Compound & Symmetry & Functional & Remark & Result \\
\hline
chalcopyrite ZnGeSb2 & - & r2SCAN+rVV10 & - & κL along the highest-κ direction at room temperature (r2SCAN, BTE) 16.96 W/(m K) \\
(11-20) PbNaF3 surface & R3c & r²SCAN & - & surface energy per unit area 0.39 J m⁻² \\
W3Ta5 & P4/mmm & r2SCAN+rVV10 & - & bandwidth of hyperbolic dispersion 0.00 eV; C* 2; L* value 77; a* -1; b* (yellowness/blueness) 2; minimum ħω_p over polarizations 5.65 eV \\
W5Li7O16 & Cm & r²SCAN & - & calculated E_gap 0.00 eV \\
(107) Pd3Mn2 surface & I4/mmm & r²SCAN & - & workfunction 4.54 eV \\
LaRb3F6 & P21/c & r²SCAN & - & heat of formation -3.51 eV atom⁻¹ \\
Cd2SiS4 & I-42m & TASK & - & calculated Eg,dir^TASK − Eg,fund^TASK 0.43 eV \\
Ba8In8O19 & Cm & the Bethe-Salpeter equation for an X-ray absorption spectrum (on r2SCAN's bands) & at one of O's 11 sites & O K-edge XANES first-peak cross section (BSE) 1.53 Mb \\